Task: estimate the DFT-r2SCAN result for orthorhombic Cu$_{6}$Pd$_{5}$Mn [Immm].
Answer: density of states at the Fermi level 0.29 per eV per atom

Task: estimate the DFT-r2SCAN result for orthorhombic AuPtNi$_{14}$ [Amm2].
Answer: density of states at the Fermi level 0.87 per eV per atom

Task: estimate the DFT-r2SCAN result for tetragonal ZnPt$_{6}$Mn [P4/mmm].
Answer: density of states at the Fermi level 0.74 per eV per atom

Task: estimate the DFT-r2SCAN result for tetragonal RuNi$_{2}$V [I-4m2].
Answer: density of states at the Fermi level 0.99 per eV per atom

Q: What does DFT-r2SCAN give for orthorhombic AgCaSrSi$_{3}$ [Fmmm]?
A: The density of states at the Fermi level is 0.14 per eV per atom.

Task: estimate the DFT-r2SCAN result for Zn3InGa2 [C2/m].
Answer: density of states at the Fermi level 0.32 per eV per atom

Task: estimate the DFT-r2SCAN result for orthorhombic GaPd$_{2}$Sm [Pnma].
Answer: density of states at the Fermi level 0.48 per eV per atom

Q: What does DFT-r2SCAN give for tetragonal Al$_{7}$ZnEu$_{2}$ [P4mm]?
A: The density of states at the Fermi level is 0.25 per eV per atom.

Task: estimate the r²SCAN+rVV10 result for monoclinic Ti$_{2}$PaNa$_{3}$Te$_{6}$ [C2/m].
Answer: density of states at the Fermi level 0.11 per eV per atom

Task: estimate the DFT-r2SCAN result for monoclinic GaIr$_{2}$ [P2/m].
Answer: density of states at the Fermi level 0.44 per eV per atom

Q: What does DFT-r2SCAN give for La2Rh4PtB4 [Fmmm]?
A: The density of states at the Fermi level is 0.42 per eV per atom.

Task: estimate the DFT-r2SCAN result for tetragonal GaAuNb$_{2}$ [P4/mmm].
Answer: density of states at the Fermi level 0.61 per eV per atom